First-principles data

Task: estimate the HISS result for a pair made of Zr at the Hf position and a vacancy on the O sublattice in m-hafnia (4-coordinate O site, mean O–Hf bond length 2.20 Å, spin-only moments 0 μB (charge 0) and 1 μB (charge -1)) (remark: the host also self-traps holes; such values missed their lab check).
Answer: vertical optical emission energy, defect to valence band, charge -1 before capture 4.99 eV

Q: What does HSE06 give for C at the N position in beta-silicon nitride (3-coordinate N site, mean N–Si bond length 1.73 Å, spin-only moments 0 μB (charge +1) and 1 μB (charge 0)) (remark: such energies were too low in their lab check)?
A: The vertical optical emission energy, conduction band to defect, charge +1 before capture is 1.15 eV and the vertical hole photoionization energy of the defect in charge state +1 is 4.62 eV.

Task: estimate the HSE06 result for Pt on Si's site next to interstitial Na in diamond cubic Si (Fd-3m) (net spin 1 μB at charge 0 and 0 μB at charge -1) (remark: the spin is unsure; such energies were too low in their lab check).
Answer: vertical optical emission energy, conduction band to defect, charge 0 before capture 0.12 eV, vertical photoionisation energy for electron release from charge state -1 0.40 eV, vertical optical emission energy, defect to valence band, charge -1 before capture 0.74 eV and vertical hole photoionization energy of the defect in charge state 0 1.02 eV

Task: estimate the HSE06 result for Se at the O position in α-quartz silica (No. 154) (total spin moment of 2 μB in the +2 charge state and 1 μB in the +1 charge state, with a metastable structure in the +1 charge state) (remark: the spin is unsure; such energies were too low in their lab check).
Answer: vertical optical emission energy, conduction band to defect, charge +2 before capture 5.09 eV, vertical photoionisation energy for electron release from charge state +1 7.22 eV, vertical optical emission energy, defect to valence band, charge +1 before capture 0.60 eV and vertical hole photoionization energy of the defect in charge state +2 2.73 eV

Task: estimate the DD-r²SCAN result for Cr at the Zr position in monoclinic zirconium dioxide (spin magnetic moments of 1 and 2 μB in charge states +1 and 0, respectively) (remark: such values missed their lab check).
Answer: vertical optical emission energy, conduction band to defect, charge +1 before capture 3.65 eV

Q: What does HISS give for an interstitial Ti atom in 4H-silicon carbide (spin magnetic moments of 0 and 1 μB in charge states +4 and +3, respectively) (remark: an unsure charge correction; such values missed their lab check)?
A: The vertical optical emission energy, conduction band to defect, charge +4 before capture is 2.94 eV and the vertical hole photoionization energy of the defect in charge state +4 is 0.74 eV.